DFT results

Cu (Fm-3m), In on Cu's site at the coherent twin boundary on (111) | r²SCAN (remark: not checked against measurements) | segregation energy (on the site nearest the fault plane, negative if bound): -0.045 eV
SiC (F-43m, No. 216), Ti substituting for Si at the (110) antiphase boundary, after a lateral shift from the ideal structure, charge state 0 | PBEsol on r2SCAN geometries (remark: not checked against measurements; the reference site may not be converged) | segregation energy (on the site nearest the fault plane, negative if bound): 0.332 eV | segregation energy (on the lowest site near the fault, negative if bound): -0.368 eV